Computed values

We ran GGA-PBEsol on orthorhombic BiSb₃Te₆(1 0 0) surface (Imm2) (d_slab = 6.5 Å) and found that its surface energy is 0.29 J/m².

We ran r²SCAN+SOC on the Bi_V defect in L12 Co₃V (1 out of 8) and found that its density of states within about 0.4 eV of the Fermi energy is 0.874 states/eV per atom.

When the Ag_Mg defect in hexagonal Al₃Mg₂B₁₀ (P6/mmm) (12.5% Ag doping) is calculated with TASK (remark: doubtful: differences from other cells or methods may come from unequal k-meshes, smearings or other settings), the density of states within about 0.4 eV of the Fermi energy is 0.097 states/eV per atom.

We ran rev-vdW-DF2 on tetragonal Al₃CuAg (I4mm) and found that its density of states within about 0.2 eV of the Fermi energy is 0.334 states/eV per atom.